Simulation summary

## tetragonal HfTi2InC in #123
r2SCAN results
ε″ (interband, 0.5 eV): 25
ε″ (interband, 0.75 eV): 24
ε″ (interband, 1 eV): 20
ε″ (interband, 1.25 eV): 16
ε″ (interband, 1.5 eV): 12
ε″ (interband, 2 eV): 16

## orthorhombic Y2Pt in #62
r2SCAN results
ε″ (interband, 0.5 eV): 64
ε″ (interband, 0.75 eV): 35
ε″ (interband, 1 eV): 19
ε″ (interband, 1.25 eV): 14
ε″ (interband, 1.5 eV): 17
ε″ (interband, 2 eV): 19

## hexagonal Ti3Co2Zn3 in #189
r2SCAN results
ε″ (interband, 3 eV): 19
ε″ (interband, 5 eV): 7.4

## monoclinic Ba2Sn4Bi5 in #12
r2SCAN+rVV10 results
ε″ (interband, 3 eV): 11
ε″ (interband, 5 eV): 5.2

## Hf4NiC2 in Cmcm
r2SCAN results
ε″ (interband, 3 eV): 10
ε″ (interband, 5 eV): 8.3

## tetragonal TaNbS in #129
r2SCAN results
ε″ (interband, 3 eV): 13
ε″ (interband, 5 eV): 10

## orthorhombic SnBi3 in #25
r2SCAN+rVV10 results
ε″ (interband, 0.5 eV): 105
ε″ (interband, 0.75 eV): 90
ε″ (interband, 1 eV): 57
ε″ (interband, 1.25 eV): 61
ε″ (interband, 1.5 eV): 47
ε″ (interband, 2 eV): 24

## orthorhombic Ti7As2S2 in #44
r2SCAN results
ε″ (interband, 3 eV): 14
ε″ (interband, 5 eV): 8.4

## tetragonal V7Ir in #139
r2SCAN results
ε″ (interband, 3 eV): 26
ε″ (interband, 5 eV): 9.6

## monoclinic Pd8Cu2Al in #12
r2SCAN results
ε″ (interband, 3 eV): 11
ε″ (interband, 5 eV): 5.4

## monoclinic La3IrAu2 in #12
r2SCAN results
ε″ (interband, 3 eV): 10
ε″ (interband, 5 eV): 7.7

## Ir5PtAl6 in Cmmm
r2SCAN results
ε″ (interband, 0.5 eV): 34
ε″ (interband, 0.75 eV): 26
ε″ (interband, 1 eV): 20
ε″ (interband, 1.25 eV): 16
ε″ (interband, 1.5 eV): 14
ε″ (interband, 2 eV): 11

## tetragonal Ba2Au3Zn4In in #115
r2SCAN results
ε″ (interband, 0.5 eV): 76
ε″ (interband, 0.75 eV): 45
ε″ (interband, 1 eV): 36
ε″ (interband, 1.25 eV): 32
ε″ (interband, 1.5 eV): 27
ε″ (interband, 2 eV): 16

## tetragonal SrIrPdGaSn in #129
r2SCAN results
ε″ (interband, 0.5 eV): 93
ε″ (interband, 0.75 eV): 57
ε″ (interband, 1 eV): 29
ε″ (interband, 1.25 eV): 18
ε″ (interband, 1.5 eV): 16
ε″ (interband, 2 eV): 14

## orthorhombic Y3Ag4Si4 in #71
r2SCAN results
ε″ (interband, 0.5 eV): 36
ε″ (interband, 0.75 eV): 18
ε″ (interband, 1 eV): 15
ε″ (interband, 1.25 eV): 15
ε″ (interband, 1.5 eV): 15
ε″ (interband, 2 eV): 18

## tetragonal Ti5Rh4Cu in #123
r2SCAN results
ε″ (interband, 0.5 eV): 80
ε″ (interband, 0.75 eV): 55
ε″ (interband, 1 eV): 32
ε″ (interband, 1.25 eV): 22
ε″ (interband, 1.5 eV): 16
ε″ (interband, 2 eV): 11

## Ca2SnSbO6 in P21/m
r2SCAN results
ε″ (interband, 0.5 eV): 0.01
ε″ (interband, 0.75 eV): 0.02
ε″ (interband, 1 eV): 0.02
ε″ (interband, 1.25 eV): 0.02
ε″ (interband, 1.5 eV): 0.02
ε″ (interband, 2 eV): 5.0

## tetragonal Ba2NiPt3Sn4 in #115
r2SCAN results
ε″ (interband, 0.5 eV): 54
ε″ (interband, 0.75 eV): 59
ε″ (interband, 1 eV): 32
ε″ (interband, 1.25 eV): 24
ε″ (interband, 1.5 eV): 21
ε″ (interband, 2 eV): 12

## orthorhombic YCuAu in #63
r2SCAN results
ε″ (interband, 0.5 eV): 69
ε″ (interband, 0.75 eV): 46
ε″ (interband, 1 eV): 24
ε″ (interband, 1.25 eV): 17
ε″ (interband, 1.5 eV): 16
ε″ (interband, 2 eV): 11

## tetragonal Pt7SnSi2 in #139
r2SCAN results
ε″ (interband, 0.5 eV): 33
ε″ (interband, 0.75 eV): 43
ε″ (interband, 1 eV): 32
ε″ (interband, 1.25 eV): 29
ε″ (interband, 1.5 eV): 30
ε″ (interband, 2 eV): 24

## rhombohedral Y3TiNi8 in #160
r2SCAN results
ε″ (interband, 0.5 eV): 86
ε″ (interband, 0.75 eV): 76
ε″ (interband, 1 eV): 55
ε″ (interband, 1.25 eV): 43
ε″ (interband, 1.5 eV): 38
ε″ (interband, 2 eV): 22

## monoclinic Sr2Rh2Sn3 in #12
r2SCAN results
ε″ (interband, 3 eV): 12
ε″ (interband, 5 eV): 6.9

## tetragonal MgIn12Bi3 in #123
r2SCAN results
ε″ (interband, 0.5 eV): 244
ε″ (interband, 0.75 eV): 139
ε″ (interband, 1 eV): 82
ε″ (interband, 1.25 eV): 56
ε″ (interband, 1.5 eV): 34
ε″ (interband, 2 eV): 21

## cubic AuZnIn in #216
r2SCAN results
ε″ (interband, 3 eV): 11
ε″ (interband, 5 eV): 3.9

## cubic MnNiRhZn in #216
r2SCAN results
ε″ (interband, 0.5 eV): 28
ε″ (interband, 0.75 eV): 37
ε″ (interband, 1 eV): 32
ε″ (interband, 1.25 eV): 33
ε″ (interband, 1.5 eV): 29
ε″ (interband, 2 eV): 18

## hexagonal MgNi3Sn2 in #191
r2SCAN results
ε″ (interband, 3 eV): 8.5
ε″ (interband, 5 eV): 10

## orthorhombic Nb3VMo4 in #47
r2SCAN results
ε″ (interband, 0.5 eV): 72
ε″ (interband, 0.75 eV): 42
ε″ (interband, 1 eV): 32
ε″ (interband, 1.25 eV): 31
ε″ (interband, 1.5 eV): 28
ε″ (interband, 2 eV): 23

## pyrochlore Cd2Re2O7
r2SCAN results
ε″ (interband, 0.5 eV): 22
ε″ (interband, 0.75 eV): 27
ε″ (interband, 1 eV): 19
ε″ (interband, 1.25 eV): 12
ε″ (interband, 1.5 eV): 8.7
ε″ (interband, 2 eV): 2.4

## CrB-type VB in Cmcm
r2SCAN results
ε″ (interband, 3 eV): 18
ε″ (interband, 5 eV): 10

## tetragonal Ti2PdSi2 in #127
r2SCAN results
ε″ (interband, 0.5 eV): 55
ε″ (interband, 0.75 eV): 39
ε″ (interband, 1 eV): 44
ε″ (interband, 1.25 eV): 28
ε″ (interband, 1.5 eV): 24
ε″ (interband, 2 eV): 19

## tetragonal CrNi6Al in #123
r2SCAN results
ε″ (interband, 3 eV): 14
ε″ (interband, 5 eV): 6.0

## tetragonal W4Pt5Cu in #123
r2SCAN results
ε″ (interband, 0.5 eV): 87
ε″ (interband, 0.75 eV): 51
ε″ (interband, 1 eV): 46
ε″ (interband, 1.25 eV): 40
ε″ (interband, 1.5 eV): 36
ε″ (interband, 2 eV): 27